formula & case & functional & remark & net GPC (Si, 400 °C) [atoms/nm²] & net GPC (Ti, 400 °C) [atoms/nm²] \\
\hline
thermal ALD of TiSi2 on Si-terminated C54 TiSi2(111) using Ti(C6H6)2 followed by SiH4 & doses: 10 Pa for 2 s then 100 Pa for 10 s, with 5 s purges & a mean-field microkinetic model on RPBE//rev-vdW-DF2 (worse than guessing on published processes) & this model missed its lab check; the model has no sink for the precursor's carbon, so any that stays limits growth; saturation is unsure, as dense layers rebuild the surface; no growth of TiSi2; that may be false, as this functional puts deposition too far uphill & 0.00 & 0.00 \\